α-cristobalite SiO2(101) with NH2 at an areal density of 4.9 × 10¹⁴ cm⁻², reaction N-H* + AlMe3 → N-AlMe2* + CH4 (first ligand exchange), 1.63 nm² cell
functional: r²SCAN+rVV10
remark: not checked against measurements; the surface is metastable, as it has a lower form
pre-reaction adsorption energy (negative = energetically favorable): -1.56 eV
E_rxn (non-interacting reactants to non-interacting products): -1.55 eV
net energy change from isolated reactants to isolated products at the most favorable site examined: -2.19 eV
energy change on going from infinitely separated reactants to surface-bound products, before any desorb: -1.76 eV
E_des of the gas-phase product: 0.21 eV